Calculated properties

PET-MAD-S 1.6 (machine-learned potential) gives TiMoN2 in P-6m2 an energy of formation of -1.15 eV/atom.
MACE-MPA-0 (machine-learned potential) gives Co3MoRu3Ta in P4mm an energy of formation of -0.06 eV/atom.